Computed values

| Compound | Space group | Theory | Result |
|---|---|---|---|
| Mn17ZrY | P1, triclinic | DFT (r2SCAN) | smallest manganese–manganese separation d_min 2.49 Å; minimum zirconium–manganese bond distance d_min 3.01 Å; minimum yttrium–manganese bond distance d_min 3.09 Å |
| Sn2MoZr8 | Immm, orthorhombic | DFT (r2SCAN) | minimum zirconium–molybdenum bond distance d_min 2.63 Å; smallest zirconium–zirconium separation d_min 3.04 Å; minimum zirconium–tin bond distance d_min 3.08 Å |
| AuAg5Cl12 | P-1, triclinic | r2SCAN+rVV10 | minimum gold–chlorine bond distance d_min 2.31 Å; minimum silver–chlorine bond distance d_min 2.46 Å |
| KRb2SbSe4 | I-42m, tetragonal | r2SCAN+rVV10 | minimum antimony–selenium bond distance d_min 2.51 Å; minimum potassium–selenium bond distance d_min 3.23 Å; minimum rubidium–selenium bond distance d_min 3.37 Å |
| In3YTe4 | R-3m, rhombohedral | r2SCAN+rVV10 | minimum indium–tellurium bond distance d_min 3.05 Å; minimum yttrium–tellurium bond distance d_min 3.09 Å |
| ZrHf3Sb2P2 | P3m1, trigonal | DFT (r2SCAN) | minimum hafnium–phosphorus bond distance d_min 2.57 Å; minimum zirconium–phosphorus bond distance d_min 2.60 Å; minimum hafnium–antimony bond distance d_min 2.93 Å |
| Pd8NiMo2 | C2/m, monoclinic | DFT (r2SCAN) | smallest molybdenum–molybdenum separation d_min 2.64 Å; minimum molybdenum–palladium bond distance d_min 2.68 Å; smallest palladium–palladium separation d_min 2.70 Å; minimum nickel–palladium bond distance d_min 2.71 Å |
| Ac2Zn6Si3 | P-62m | DFT (r2SCAN) | smallest zinc–zinc separation d_min 2.49 Å; minimum zinc–silicon bond distance d_min 2.51 Å; minimum actinium–silicon bond distance d_min 3.24 Å |
| FeVP | P21/m, monoclinic | DFT (r2SCAN) | minimum iron–phosphorus bond distance d_min 2.17 Å; minimum vanadium–phosphorus bond distance d_min 2.40 Å |
| WBa2N3 | P-1, triclinic | DFT (r2SCAN) | minimum tungsten–nitrogen bond distance d_min 1.83 Å; minimum barium–nitrogen bond distance d_min 2.76 Å |
| Cr2LiSe4 | P2/m, monoclinic | DFT (r2SCAN) | minimum chromium–selenium bond distance d_min 2.52 Å; minimum lithium–selenium bond distance d_min 2.70 Å |
| Bi2PtS | R-3m, rhombohedral | DFT (r2SCAN) | minimum platinum–bismuth bond distance d_min 2.82 Å; minimum bismuth–sulfur bond distance d_min 2.98 Å |